Computed values

RPBE on rescaled r2SCAN geometries run on PtAl2 (Fm-3m, #225), one S atom captured by the Al monovacancy, S coordination: 4 Pt + 6 Al (remark: not checked against measurements; the lowest interstitial has a host atom off its site, which may take a high barrier to reach; in the undisturbed crystal it would dissolve less, bind to vacancies much more strongly and perhaps move faster) finished: binding energy of interstitial S to the vacancy (positive if they attract, without zero-point energy) = 0.64 eV, binding energy of interstitial S to the vacancy (positive if they attract, with zero-point energy from r2SCAN) = 0.64 eV
RPBE on rescaled r2SCAN geometries run on Ru2Al3 (I4/mmm, #139), one S atom captured by the Al monovacancy, lowest-energy Al site, S coordinated by 4 Ru and 5 Al (remark: not checked against measurements) finished: binding energy of interstitial S to the vacancy (positive if they attract, without zero-point energy) = 4.29 eV, binding energy of interstitial S to the vacancy (positive if they attract, with zero-point energy from r2SCAN) = 4.31 eV